First-principles data

Within DFT (PBE), Na2TaNbO6 [P4/mmm] (remark: doubtful: it includes the strain energy of another functional's geometry) is found to have an enthalpy of mixing ΔH_mix from the Pm-3m end members NaTaO3 and NaNbO3 of 0.292 meV atom⁻¹. Na4Ta3NbO12 [Im-3m] was studied in DFT (PBE) (remark: doubtful: it includes the strain energy of another functional's geometry), where its enthalpy of mixing ΔH_mix from the Pm-3m end members NaTaO3 and NaNbO3 equals 0.365 meV atom⁻¹.